compound  symmetry  theory  result  measured
Ba2SrLaRu2Ta2O12  P42/nnm, #134  DFT (r2SCAN)  density ρ 7.99 g cm⁻³; E_coh per atom 6.42 eV atom⁻¹; electronic DOS g(E_F) 0.277 per eV per atom  -
orthorhombic MnCoSi  -  DFT (r2SCAN)  density ρ 6.55 g cm⁻³; energy relative to competing phases -11 meV/atom; E_coh per atom 4.67 eV atom⁻¹; electronic DOS g(E_F) 0.21 per eV per atom  -
Hg2ZnBeS4  I-4, #82  DFT (r2SCAN)  density ρ 6.02 g cm⁻³; energy relative to competing phases 35 meV/atom; E_coh per atom 2.89 eV atom⁻¹  -
Ca3TeSe2  P-3m1, #164  r²SCAN+rVV10  density ρ 4.05 g cm⁻³; energy relative to competing phases 18 meV/atom; E_coh per atom 4.61 eV atom⁻¹  -
LaZn3As3  P63/mmc, #194  DFT (r2SCAN)  density ρ 5.90 g cm⁻³; energy relative to competing phases 11 meV/atom  -
Ni6Al2C  Fm-3m, #225  DFT (r2SCAN)  density ρ 7.32 g cm⁻³; energy relative to competing phases 20 meV/atom; E_coh per atom 5.10 eV atom⁻¹; electronic DOS g(E_F) 0.77 per eV per atom  -
yttrium oxyorthosilicate (Y2SiO5)  P21/c, #14  DFT (r2SCAN)  density ρ 4.75 g cm⁻³; energy relative to competing phases 12 meV/atom; E_coh per atom 7.02 eV atom⁻¹  Y2SiO5 (phase not stated): density 4.5 g/cm³ (single crystal, Ce-activated, monoclinic)
Mg(BF4)2  C2/m  r²SCAN+rVV10  density ρ 2.71 g cm⁻³; energy relative to competing phases -45 meV/atom; E_coh per atom 5.27 eV atom⁻¹  -
Al3SbI6  P21, #4  r²SCAN+rVV10  density ρ 4.14 g cm⁻³; energy relative to competing phases 25 meV/atom; E_coh per atom 2.89 eV atom⁻¹  -
RhZn  Pm-3m, #221  DFT (r2SCAN)  density ρ 10.50 g cm⁻³; energy relative to competing phases -41 meV/atom; E_coh per atom 3.89 eV atom⁻¹; electronic DOS g(E_F) 0.47 per eV per atom  -
Ti4Ir2Au2Zn  I4/mmm, #139  DFT (r2SCAN)  density ρ 12.14 g cm⁻³; energy relative to competing phases 64 meV/atom; E_coh per atom 5.19 eV atom⁻¹; electronic DOS g(E_F) 0.59 per eV per atom  -
CsPt5SbTe2  Cmmm, #65  DFT (r2SCAN)  density ρ 11.35 g cm⁻³; energy relative to competing phases 106 meV/atom; E_coh per atom 4.41 eV atom⁻¹; electronic DOS g(E_F) 0.42 per eV per atom  -
Cu3MgGaSnO6  C2, #5  DFT (r2SCAN)  density ρ 5.87 g cm⁻³; energy relative to competing phases 13 meV/atom; E_coh per atom 4.62 eV atom⁻¹  -
CaSc2HfTe6  P-31m, #162  r²SCAN+rVV10  density ρ 5.74 g cm⁻³; energy relative to competing phases 36 meV/atom; E_coh per atom 4.60 eV atom⁻¹  -
MgAl2SbAsSe4  P3m1, #156  DFT (r2SCAN)  density ρ 4.11 g cm⁻³; energy relative to competing phases 26 meV/atom; E_coh per atom 3.60 eV atom⁻¹  -
Nb16Co15Ge16  I-43m, #217  DFT (r2SCAN)  density ρ 8.13 g cm⁻³; energy relative to competing phases 39 meV/atom; E_coh per atom 5.47 eV atom⁻¹; electronic DOS g(E_F) 0.31 per eV per atom  -
Ba4Nb2O9  P321  MS2  density ρ 5.68 g cm⁻³  -
Cs2SnSe2S  C2/m, #12  r²SCAN+rVV10  density ρ 4.15 g cm⁻³; energy relative to competing phases 0 meV/atom; E_coh per atom 3.38 eV atom⁻¹  -
Zr15Ag2Hg2Sn  P42/m, #84  r²SCAN+rVV10  density ρ 8.16 g cm⁻³; energy relative to competing phases 16 meV/atom; E_coh per atom 5.25 eV atom⁻¹; electronic DOS g(E_F) 0.74 per eV per atom  -
KSr2Nb3Ru8Sn5  P4/mmm, #123  r²SCAN+rVV10  density ρ 7.62 g cm⁻³; energy relative to competing phases 20 meV/atom; E_coh per atom 5.44 eV atom⁻¹; electronic DOS g(E_F) 0.18 per eV per atom  -
Te2SO7  Pmn21, #31  r²SCAN+D4  density ρ 4.61 g cm⁻³; energy relative to competing phases -47 meV/atom  density 4.61 g/cm³ (calculated from X-ray cell)
(NH4)3CsSn4F12  P1, #1  DFT (r2SCAN)  density ρ 3.41 g cm⁻³; energy relative to competing phases 9 meV/atom; E_coh per atom 3.71 eV atom⁻¹  -
Nb4AlC2  Cmcm, #63  DFT (r2SCAN)  density ρ 7.14 g cm⁻³; energy relative to competing phases 46 meV/atom; E_coh per atom 6.91 eV atom⁻¹; electronic DOS g(E_F) 0.41 per eV per atom  -
YAl3Se6  P-31c  DFT (r2SCAN)  density ρ 2.93 g cm⁻³; energy relative to competing phases -4 meV/atom; E_coh per atom 4.31 eV atom⁻¹  -